DFT results

According to BEEF-vdW, the (11-20) surface of Ru2PtAg in R3m (4.1 Å film) (remark: doubtful: it includes the strain energy of another functional's geometry) has a surface energy per unit area of 2.00 J/m^2. According to SevenNet-l3i5 (machine-learned potential), a (001)-oriented surface of Cu₆Ni₅Rh in No. 10 (18.4 Å film) has a surface energy per unit area of 1.55 J/m^2. At the PBEsol level, a (112̄0)-oriented surface of Al₃Cu₄ in No. 160 (4.1 Å film) shows a surface energy per unit area of 1.46 J/m^2. At the HSE06 level, a (110)-oriented surface of TiHf₂Mg₂ in No. 139 (4.2 Å film) (remark: doubtful: it includes the strain energy of another functional's geometry) shows a surface energy per unit area of 1.41 J/m^2. At the r2SCAN+SOC level, a (100)-oriented surface of PdPt₂Ti₂ in No. 127 (14.6 Å film) (remark: doubtful: it includes the strain energy of another functional's geometry) shows a surface energy per unit area of 2.09 J/m^2. At the HISS level, a (010)-oriented surface of MoWLa₂C₃ in No. 8 (5.1 Å film) (remark: doubtful: it includes the strain energy of another functional's geometry) shows a surface energy per unit area of 1.64 J/m^2. At the PBEsol level, a (100)-oriented surface of HgPdCs₂Cl₆ in No. 139 (14.8 Å film) shows a surface energy per unit area of 0.17 J/m^2. At the MACE-MPA-0 (machine-learned potential) level, a (100)-oriented surface of Zn₂Pt₂Ba in No. 139 (8.6 Å film) shows a surface energy per unit area of 0.80 J/m^2. According to PET-OMAD-S (machine-learned potential), a (010)-oriented surface of GaRhYCa in No. 38 (4.0 Å film) has a surface energy per unit area of 0.88 J/m^2. According to HSE06, a (101̄0)-oriented surface of AuV₆ in No. 148 (6.4 Å film) (remark: doubtful: it includes the strain energy of another functional's geometry) has a surface energy per unit area of 2.50 J/m^2. According to PET-OMAD-S (machine-learned potential), a (001)-oriented surface of Sn₂PdMg₂ in No. 141 (4.9 Å film) has a surface energy per unit area of 0.74 J/m^2. According to r2SCAN, a (100)-oriented surface of BiPd₄Pt₄ in No. 139 (8.5 Å film) has a surface energy per unit area of 1.65 J/m^2. At the PET-MAD-S 1.6 (machine-learned potential) level, a (110)-oriented surface of La₂AsSe in No. 123 (15.2 Å film) shows a surface energy per unit area of 0.63 J/m^2. According to optB88-vdW, a (110)-oriented surface of AlNi₂Nb in No. 123 (17.6 Å film) (remark: doubtful: it includes the strain energy of another functional's geometry) has a surface energy per unit area of 2.13 J/m^2. According to PBEsol, a (101̄0)-oriented surface of ZrHf₂C₂N in No. 164 (11.3 Å film) has a surface energy per unit area of 4.07 J/m^2. According to PBEsol, a (0001)-oriented surface of beryllium oxide in No. 176 (6.9 Å film) has a surface energy per unit area of 1.30 J/m^2.